{"compound": "cubic VFe3", "space_group": "#221", "method": "MACE-MPA-0 (machine-learned potential)", "elastic tensor component C11 [GPa]": 86.55, "elastic tensor component C12 [GPa]": 103.8, "elastic tensor component C44 [GPa]": 106.9}
{"compound": "Eu2SiN2O2", "space_group": "P-3m1", "method": "SevenNet-0 (machine-learned potential)", "elastic tensor component C11 [GPa]": 127.2, "elastic tensor component C12 [GPa]": 62.59, "elastic tensor component C13 [GPa]": 59.58, "elastic tensor component C33 [GPa]": 179.0, "elastic tensor component C44 [GPa]": -9.02}
{"compound": "tetragonal NbO", "space_group": "#129", "method": "DFT (PBEsol)", "remark": "doubtful: the cell is unstable against strain in DFT", "elastic tensor component C11 [GPa]": 390.8, "elastic tensor component C12 [GPa]": 329.0, "elastic tensor component C13 [GPa]": 157.8, "elastic tensor component C33 [GPa]": 259.3, "elastic tensor component C44 [GPa]": -50.11}
{"compound": "tetragonal Pd2Ni2GeTi", "space_group": "#99", "method": "PET-OMat-S (machine-learned potential)", "elastic tensor component C11 [GPa]": 167.4, "elastic tensor component C12 [GPa]": 168.6, "elastic tensor component C13 [GPa]": 118.0, "elastic tensor component C33 [GPa]": 239.7, "elastic tensor component C44 [GPa]": 1.78}
{"compound": "trigonal In2Al2NP3", "space_group": "#156", "method": "r2SCAN meta-GGA", "remark": "doubtful: the cell is unstable against strain in DFT", "elastic tensor component C11 [GPa]": 50.18, "elastic tensor component C12 [GPa]": 141.3, "elastic tensor component C13 [GPa]": 53.34, "elastic tensor component C33 [GPa]": 188.8, "elastic tensor component C44 [GPa]": 31.48}
{"compound": "cubic TiIrCoPt", "space_group": "#216", "method": "r2SCAN meta-GGA", "remark": "doubtful: the cell is unstable against strain in DFT", "elastic tensor component C11 [GPa]": 169.6, "elastic tensor component C12 [GPa]": 249.0, "elastic tensor component C44 [GPa]": 56.44}
{"compound": "trigonal Cu2SrSe2", "space_group": "#164", "method": "DFT (PBEsol)", "remark": "doubtful: the cell is unstable against strain in DFT", "elastic tensor component C11 [GPa]": 117.3, "elastic tensor component C12 [GPa]": 46.70, "elastic tensor component C13 [GPa]": 41.72, "elastic tensor component C33 [GPa]": 122.3, "elastic tensor component C44 [GPa]": -32.78}
{"compound": "tetragonal Ti5Pt4Al", "space_group": "#123", "method": "HSE06 hybrid DFT", "remark": "doubtful: the cell is unstable against strain in DFT", "elastic tensor component C11 [GPa]": 196.3, "elastic tensor component C12 [GPa]": 225.2, "elastic tensor component C13 [GPa]": 118.9, "elastic tensor component C33 [GPa]": 342.7, "elastic tensor component C44 [GPa]": 72.61}
{"compound": "tetragonal MgK2SiSe4", "space_group": "#121", "method": "r2SCAN meta-GGA", "remark": "doubtful: the cell is unstable against strain in DFT", "elastic tensor component C11 [GPa]": 33.58, "elastic tensor component C12 [GPa]": 30.09, "elastic tensor component C13 [GPa]": 20.40, "elastic tensor component C33 [GPa]": 66.62, "elastic tensor component C44 [GPa]": -19.95}
{"compound": "PbGeAs2", "space_group": "I-42d", "method": "MACE-MPA-0 (machine-learned potential)", "remark": "doubtful: it relaxed to a cell whose proportions differ from the given one's by over 8%", "elastic tensor component C11 [GPa]": 87.54, "elastic tensor component C12 [GPa]": 51.60, "elastic tensor component C13 [GPa]": 32.37, "elastic tensor component C33 [GPa]": 26.58, "elastic tensor component C44 [GPa]": 9.29}
{"compound": "cubic NbMnPtAl", "space_group": "#216", "method": "DFT (PBEsol)", "remark": "doubtful: the cell is unstable against strain in DFT", "elastic tensor component C11 [GPa]": 163.2, "elastic tensor component C12 [GPa]": 238.9, "elastic tensor component C44 [GPa]": 73.21}
{"compound": "Ba2SnAl", "space_group": "R3m", "method": "PET-OMat-S (machine-learned potential)", "elastic tensor component C11 [GPa]": 41.07, "elastic tensor component C12 [GPa]": 10.31, "elastic tensor component C13 [GPa]": 3.75, "elastic tensor component C33 [GPa]": -45.60, "elastic tensor component C44 [GPa]": -16.47}